Computed values

Task: estimate the r2SCAN ΔSCF on r2SCAN+rVV10 geometries result for a surface N atom (bonded to 3 H and Ga; donating 2 H bonds to N, donating an H bond to O; 0.1 Å below the adsorbate-free surface's top heavy atom) beside reacted hexafluoroacetylacetone (enol) (split into C5HF6O2 (with no bond to the surface) and H (on N)) on GaN(0001), with NH2 on three in four of the top Ga atoms and NH3 on the rest (coverage 0.95 per nm²) (remark: its lab check passed, but had no case like this; the slab has an unscreened polarization field; the slab's own field lowers the top's lines by roughly 0.2 eV against the substrate's; other products may be lower).
Answer: N 1s binding energy (referenced to the vacuum level of the adsorbate-free surface, calibrated to one measured line) 403.22 eV, N 1s chemical shift referenced to the substrate's own N 1s line 2.28 eV and N 1s initial-state shift vs. the substrate line 0.80 eV